* La4Ti2Zn2BiAs3O4 (Fmm2): HSE06 (remark: doubtful: it includes the strain energy of another functional's geometry) energy of mixing from La2TiZnAs2O2 and La2TiZnBi2O2 in the P-4m2 structure 7.381 meV/atom
* La4Ti2Zn2Bi3AsO4 (Fmm2): PBEsol (remark: doubtful: the cell and its end members may not have kept one structure) energy of mixing from La2TiZnAs2O2 and La2TiZnBi2O2 in the P-4m2 structure 8.578 meV/atom